## Sc9Sn3C2 [#164]
r²SCAN results
elastic stiffness C11: 170 GPa
elastic stiffness C12: 54.7 GPa
elastic stiffness C13: 43.7 GPa
elastic stiffness C33: 180 GPa
elastic stiffness C44: 48.3 GPa
elastic stiffness C14: -13.3 GPa

## Ti5C3As2 [#166]
r²SCAN results
elastic stiffness C11: 269 GPa
elastic stiffness C12: 167 GPa
elastic stiffness C13: 138 GPa
elastic stiffness C33: 325 GPa
elastic stiffness C44: 159 GPa
elastic stiffness C14: 0.4 GPa

## ordered Ba0.5Ca0.5RhGe [#99]
r2SCAN+rVV10 results
elastic stiffness C11: 128 GPa
elastic stiffness C12: 46.5 GPa
elastic stiffness C13: 24.9 GPa
elastic stiffness C33: 26.2 GPa
elastic stiffness C44: 23.9 GPa
elastic stiffness C66: 70.2 GPa

## Ti3NiZn2 [P4mm]
r²SCAN results
elastic stiffness C11: 191 GPa
elastic stiffness C12: 104 GPa
elastic stiffness C13: 114 GPa
elastic stiffness C33: 161 GPa
elastic stiffness C44: 99.5 GPa
elastic stiffness C66: 101 GPa

## niobium(IV) oxide (NbO2) [#14]
r²SCAN results
elastic stiffness C46: -2.9 GPa

## In2CrF6 [#2]
r2SCAN+U results
elastic stiffness C24: 0.4 GPa
elastic stiffness C25: 3.9 GPa
elastic stiffness C26: -6.3 GPa
elastic stiffness C34: 4.2 GPa
elastic stiffness C35: -4.3 GPa
elastic stiffness C36: 7.9 GPa

## SrAg2S2 [I41/amd]
r²SCAN results
elastic stiffness C11: 67.3 GPa
elastic stiffness C12: 15.8 GPa
elastic stiffness C13: 32.3 GPa
elastic stiffness C33: 120 GPa
elastic stiffness C44: 13.1 GPa
elastic stiffness C66: 11.6 GPa

## GaHf3N2 [#194]
r²SCAN results
elastic stiffness C11: 379 GPa
elastic stiffness C12: 102 GPa
elastic stiffness C13: 125 GPa
elastic stiffness C33: 317 GPa
elastic stiffness C44: 138 GPa

## Sr4CoMn2O9 [P1]
r2SCAN+U results
elastic stiffness C44: 62.2 GPa
elastic stiffness C55: 53.8 GPa
elastic stiffness C66: 54.7 GPa
elastic stiffness C14: 0.3 GPa
elastic stiffness C15: -0.3 GPa
elastic stiffness C16: -0.1 GPa

## ScZrNi [Pnma]
r²SCAN results
elastic stiffness C44: 46.8 GPa
elastic stiffness C55: 26.5 GPa
elastic stiffness C66: 48.5 GPa

## Ti8N5 [#115]
r²SCAN results
elastic stiffness C11: 364 GPa
elastic stiffness C12: 208 GPa
elastic stiffness C13: 120 GPa
elastic stiffness C33: 365 GPa
elastic stiffness C44: 129 GPa
elastic stiffness C66: 71.1 GPa

## NiRuSi2 [#4]
r²SCAN results
elastic stiffness C11: 367 GPa
elastic stiffness C12: 174 GPa
elastic stiffness C13: 157 GPa
elastic stiffness C22: 350 GPa
elastic stiffness C23: 173 GPa
elastic stiffness C33: 351 GPa

## C12H20O4 [#4]
r2SCAN+rVV10 results
elastic stiffness C46: -2.5 GPa

## C17H19ClN2O3 [#5]
r2SCAN+rVV10 results
elastic stiffness C44: 7.3 GPa
elastic stiffness C55: 12.8 GPa
elastic stiffness C66: 4.4 GPa
elastic stiffness C15: -4.0 GPa
elastic stiffness C25: -3.5 GPa
elastic stiffness C35: -7.4 GPa

## Sr2InHfO6 [#14]
r²SCAN results
elastic stiffness C11: 208 GPa
elastic stiffness C12: 115 GPa
elastic stiffness C13: 95.8 GPa
elastic stiffness C22: 205 GPa
elastic stiffness C23: 84.6 GPa
elastic stiffness C33: 231 GPa

## Cu2Fe5(PO4)6 [P-1]
r2SCAN+U results
elastic stiffness C11: 297 GPa
elastic stiffness C12: 89.7 GPa
elastic stiffness C13: 69.4 GPa
elastic stiffness C22: 204 GPa
elastic stiffness C23: 72.2 GPa
elastic stiffness C33: 165 GPa

## LaZn2In [Cmcm]
r²SCAN results
elastic stiffness C11: 129 GPa
elastic stiffness C12: 38.6 GPa
elastic stiffness C13: 45.9 GPa
elastic stiffness C22: 144 GPa
elastic stiffness C23: 19.7 GPa
elastic stiffness C33: 111 GPa

## CrSnSe3 [#148]
r2SCAN+rVV10 results
elastic stiffness C15: -5.6 GPa

## Sc2VRu5B2 [#127]
r²SCAN results
elastic stiffness C11: 374 GPa
elastic stiffness C12: 195 GPa
elastic stiffness C13: 144 GPa
elastic stiffness C33: 439 GPa
elastic stiffness C44: 109 GPa
elastic stiffness C66: 123 GPa

## CsCoC4O4 [#82]
r²SCAN results
elastic stiffness C11: 15.9 GPa
elastic stiffness C12: 8.9 GPa
elastic stiffness C13: 9.0 GPa
elastic stiffness C33: 17.4 GPa
elastic stiffness C44: 5.0 GPa
elastic stiffness C66: 5.3 GPa

## Sr2IrGe [#38]
r²SCAN results
elastic stiffness C11: 88.7 GPa
elastic stiffness C12: 27.5 GPa
elastic stiffness C13: 33.8 GPa
elastic stiffness C22: 75.2 GPa
elastic stiffness C23: 32.3 GPa
elastic stiffness C33: 73.7 GPa

## C10H9NO6Zn [#2]
r2SCAN+rVV10 results
elastic stiffness C45: -2.4 GPa
elastic stiffness C46: -3.0 GPa
elastic stiffness C56: 6.6 GPa

## RhPd9Pt2 [#123]
r²SCAN results
elastic stiffness C11: 251 GPa
elastic stiffness C12: 177 GPa
elastic stiffness C13: 172 GPa
elastic stiffness C33: 251 GPa
elastic stiffness C44: 91.1 GPa
elastic stiffness C66: 96.2 GPa

## GaPSeS3 [#1]
r²SCAN results
elastic stiffness C11: 49.5 GPa
elastic stiffness C12: 1.5 GPa
elastic stiffness C13: 25.1 GPa
elastic stiffness C22: 43.6 GPa
elastic stiffness C23: 24.0 GPa
elastic stiffness C33: 46.5 GPa

## Ba3AgTa2O9 [C2/m]
r²SCAN results
remark: elastically unstable
elastic stiffness C44: -33.2 GPa
elastic stiffness C55: 75.6 GPa
elastic stiffness C66: 29.0 GPa
elastic stiffness C15: 22.6 GPa
elastic stiffness C25: -3.3 GPa
elastic stiffness C35: 16.7 GPa

## Sc6N5 [#12]
r²SCAN results
elastic stiffness C46: -7.8 GPa

## Fe6Ga2Al [#12]
r²SCAN results
elastic stiffness C46: 14.3 GPa

## Fe7Ni3 [#12]
r²SCAN results
elastic stiffness C11: 259 GPa
elastic stiffness C12: 172 GPa
elastic stiffness C13: 125 GPa
elastic stiffness C22: 216 GPa
elastic stiffness C23: 175 GPa
elastic stiffness C33: 255 GPa

## ZrTi2Zn9 [#166]
r²SCAN results
elastic stiffness C11: 199 GPa
elastic stiffness C12: 77.5 GPa
elastic stiffness C13: 72.0 GPa
elastic stiffness C33: 204 GPa
elastic stiffness C44: 80.2 GPa
elastic stiffness C14: 2.0 GPa

## Ba5(BO3)3(CN) [#20]
r²SCAN results
elastic stiffness C44: 19.4 GPa
elastic stiffness C55: 22.0 GPa
elastic stiffness C66: 16.2 GPa

## La6Y5Sc [Immm]
r²SCAN results
elastic stiffness C11: 54.4 GPa
elastic stiffness C12: 28.4 GPa
elastic stiffness C13: 12.3 GPa
elastic stiffness C22: 41.5 GPa
elastic stiffness C23: 28.4 GPa
elastic stiffness C33: 55.5 GPa

## LaFeTeO6 [#163]
r2SCAN+U results
elastic stiffness C11: 249 GPa
elastic stiffness C12: 123 GPa
elastic stiffness C13: 93.6 GPa
elastic stiffness C33: 175 GPa
elastic stiffness C44: 59.0 GPa
elastic stiffness C15: 24.9 GPa